Computed values

| crystal | case | functional | remark | ground-state Hf partial charge from intrinsic atomic orbitals [e] |
|---|---|---|---|---|
| (100)-oriented orthorhombic Hf0.5Zr0.5O2 on amorphous SiO2 | Hf atom (bonded to 5 O at 1.94 to 2.16 Å; 2.3 Å from the defect's centre; 1.0 Å into the orthorhombic Hf0.5Zr0.5O2 from the interface) at an O vacancy (charge +2; 0.6 Å into the amorphous SiO2 from the interface) in a stack | DFT-HSE06 | one small model of the interface; the alloy is an ordered stand-in; includes a wider rearrangement of the stack; atoms move off their sites | 1.60 |
| monoclinic HfO2(001) film on an amorphous SiO2 substrate | Hf atom (bonded to 7 O at 2.02 to 2.31 Å; 6.5 Å from the defect's centre; 4.1 Å into the monoclinic HfO2 from the interface) at interstitial H (charge +1; 0.2 Å into the monoclinic HfO2 from the interface) in a stack | DFT-HSE06 | one small model of the interface | 1.56 |